First-principles data

## tetragonal CuCdZnAlTe$_4$ (I$\bar{4}$)
an optimally tuned hybrid with spin-orbit coupling results
theoretical band gap: 1.9 eV

## triclinic NaSrLaZn$_3$O$_6$ (P1)
HSE06 hybrid DFT results
theoretical band gap: 4.0 eV

## triclinic LiMoO$_2$ (P$\bar{1}$)
HSE06 hybrid DFT results
theoretical band gap: 1.6 eV

## monoclinic ZrMo$_2$N$_4$ (Cc)
HSE06 hybrid DFT results
theoretical band gap: 1.3 eV

## rhombohedral Eu$_2$BN$_2$Br (R$\bar{3}$m)
HSE06 hybrid DFT results
theoretical band gap: 1.7 eV

## rhombohedral Zn$_2$Pt$_3$O$_8$ (R3m)
DD-r2SCANH with spin-orbit coupling results
theoretical band gap: 3.5 eV

## monoclinic CsInWO$_4$Br$_2$ (C2/m)
HSE06 hybrid DFT results
theoretical band gap: 4.5 eV

## orthorhombic La$_4$Al$_4$Ge$_6$Si$_{12}$O$_{13}$ (Immm)
r2SCAN meta-GGA results
theoretical band gap: 0.8 eV

## delafossite cuprous aluminate (R$\bar{3}$m)
HSE06 hybrid DFT results
theoretical band gap: 3.5 eV

## HfTi5GaBiH2 (P4/mmm)
GGA-PBEsol results
theoretical band gap: 0.0 eV

## monoclinic Ga$_2$TaNb$_3$O$_{12}$ (C2/m)
HSE06 hybrid DFT results
theoretical band gap: 1.5 eV

## monoclinic TaSiO$_4$ (C2/m)
HSE06 hybrid DFT results
theoretical band gap: 1.2 eV

## Bi2Ge3Se6 (P21)
HSE06 hybrid DFT results
theoretical band gap: 0.0 eV

## orthorhombic Cs$_2$LiTaO$_4$ (Cmc2$_1$)
r2SCANh results
theoretical band gap: 5.6 eV

## tetragonal Sn$_2$Ge (P4$_3$2$_1$2)
HSE06 hybrid DFT results
theoretical band gap: 0.5 eV

## BaZrTeO6 (P312)
PBE0 results
theoretical band gap: 5.2 eV

## triclinic KAlSn$_5$ (P1)
HSE06 hybrid DFT results
theoretical band gap: 0.8 eV

## triclinic Ba$_4$Mg$_2$B$_3$C$_9$O$_{15}$N$_9$ (P1)
HSE06 hybrid DFT results
theoretical band gap: 5.8 eV

## Ti3Mn3GaGe2 (P-62m)
r2SCAN meta-GGA results
theoretical band gap: 0.0 eV

## tetragonal tin(II) sulfide (P4$_1$2$_1$2)
HSE06 hybrid DFT results
theoretical band gap: 1.1 eV
experiment: SnS (Pnma): band gap = 1.1 eV

## hexagonal MgHfSe$_2$ (P6$_3$/mmc)
HSE06 hybrid DFT results
theoretical band gap: 0.6 eV

## LuTe2S (Cmcm)
r2SCAN+rVV10 results
theoretical band gap: 0.0 eV

## rhombohedral Tl$_2$MgSe$_2$ (R$\bar{3}$m)
HSE06 hybrid DFT results
theoretical band gap: 0.6 eV

## trigonal Re$_8$OsPt (P$\bar{3}$m1)
HSE06 hybrid DFT results
theoretical band gap: 0.0 eV

## Cu2ZnGaSi2P3S3 (P2)
r2SCAN+rVV10 results
theoretical band gap: 1.1 eV

## SrLaOs2Ir2Si4 (C222)
r2SCAN meta-GGA results
theoretical band gap: 0.0 eV

## monoclinic NaAg$_3$Sc$_4$S$_8$ (C2)
HSE06 hybrid DFT results
theoretical band gap: 2.1 eV

## trigonal WB$_2$S$_4$ (P3)
HSE06 hybrid DFT results
theoretical band gap: 2.2 eV

## orthorhombic BVO (Pnc2)
DD-r2SCANH with spin-orbit coupling results
theoretical band gap: 3.7 eV

## rhombohedral Pt$_4$Ge$_3$Sb$_2$Te$_3$ (R3)
HSE06 hybrid DFT results
theoretical band gap: 0.4 eV

## rhombohedral gallium(III) phosphide (R3m)
HSE06 hybrid DFT results
theoretical band gap: 2.2 eV
experiment: GaP (F-43m): band gap = 2.26 eV (approximate)

## orthorhombic InGeSiP (Pmc2$_1$)
DD-RSH-CAM with spin-orbit coupling results
theoretical band gap: 1.2 eV